{"compound": "Ba2Sr(BO3)2", "space_group": "C2/m", "method": "r²SCAN", "mean phonon frequency (Ba) [cm-1]": 98, "mean phonon frequency (Sr) [cm-1]": 156, "mean phonon frequency (B) [cm-1]": 879, "mean phonon frequency (O) [cm-1]": 433}
{"compound": "half-Heusler IrTiAs", "method": "r²SCAN", "mean phonon frequency (Ti) [cm-1]": 265, "mean phonon frequency (Ir) [cm-1]": 133, "mean phonon frequency (As) [cm-1]": 196}
{"compound": "caesium hexafluorocobaltate(IV)", "space_group": "Fm-3m", "method": "r²SCAN+U", "mean phonon frequency (Cs) [cm-1]": 62, "mean phonon frequency (Co) [cm-1]": 380, "mean phonon frequency (F) [cm-1]": 301}
{"compound": "BiSrKCl6", "space_group": "P-31c", "method": "r²SCAN+rVV10", "mean phonon frequency (K) [cm-1]": 110, "mean phonon frequency (Sr) [cm-1]": 112, "mean phonon frequency (Bi) [cm-1]": 85, "mean phonon frequency (Cl) [cm-1]": 138}
{"compound": "D022 Mn3Ge", "method": "r²SCAN", "mean phonon frequency (Mn) [cm-1]": 206, "mean phonon frequency (Ge) [cm-1]": 179}
{"compound": "IrNiF6", "space_group": "R-3", "method": "r²SCAN+U", "mean phonon frequency (Ni) [cm-1]": 229, "mean phonon frequency (Ir) [cm-1]": 197, "mean phonon frequency (F) [cm-1]": 331}
{"compound": "BiInTe", "space_group": "Pnma", "method": "r²SCAN+rVV10", "mean phonon frequency (Bi) [cm-1]": 77, "mean phonon frequency (In) [cm-1]": 108, "mean phonon frequency (Te) [cm-1]": 98}
{"compound": "RbF·H2O", "space_group": "Pnma", "method": "r²SCAN", "mean phonon frequency (Rb) [cm-1]": 77, "mean phonon frequency (O) [cm-1]": 330, "mean phonon frequency (H) [cm-1]": 1723, "mean phonon frequency (F) [cm-1]": 196}
{"compound": "BiSb2Te3", "space_group": "P-3m1", "method": "r²SCAN+rVV10", "mean phonon frequency (Bi) [cm-1]": 68, "mean phonon frequency (Sb) [cm-1]": 94, "mean phonon frequency (Te) [cm-1]": 90}
{"compound": "K2Fe(SO4)2·2H2O", "space_group": "P-1", "method": "r²SCAN+U", "mean phonon frequency (K) [cm-1]": 123, "mean phonon frequency (Fe) [cm-1]": 195, "mean phonon frequency (H) [cm-1]": 1705, "mean phonon frequency (S) [cm-1]": 676, "mean phonon frequency (O) [cm-1]": 479}
{"compound": "Ba2CoSi2O7", "space_group": "P-421m", "method": "r²SCAN+U", "mean phonon frequency (Ba) [cm-1]": 104, "mean phonon frequency (Co) [cm-1]": 205, "mean phonon frequency (Si) [cm-1]": 581, "mean phonon frequency (O) [cm-1]": 463}
{"compound": "FeBiSbO6", "space_group": "P-3", "method": "r²SCAN+U", "mean phonon frequency [cm-1]": 350, "Debye temperature of the mean phonon frequency [K]": 671, "widest phonon gap [cm-1]": 10, "zero point energy [meV/atom]": 65.0, "isochoric specific heat at 298 K [J/(g K)]": 0.359}
{"compound": "Au2BaGeS4", "space_group": "C2221", "method": "r²SCAN", "mean phonon frequency (Ba) [cm-1]": 67, "mean phonon frequency (Au) [cm-1]": 78, "mean phonon frequency (Ge) [cm-1]": 204, "mean phonon frequency (S) [cm-1]": 252}
{"compound": "rhombohedral calcium monouranate", "method": "r²SCAN", "mean phonon frequency (Ca) [cm-1]": 215, "mean phonon frequency (U) [cm-1]": 159, "mean phonon frequency (O) [cm-1]": 415}
{"compound": "MgKP", "space_group": "P4/nmm", "method": "r²SCAN", "mean phonon frequency (K) [cm-1]": 112, "mean phonon frequency (Mg) [cm-1]": 247, "mean phonon frequency (P) [cm-1]": 223}
{"compound": "strontium tellurite", "space_group": "P21/c", "method": "r²SCAN", "mean phonon frequency (Sr) [cm-1]": 133, "mean phonon frequency (Te) [cm-1]": 185, "mean phonon frequency (O) [cm-1]": 387}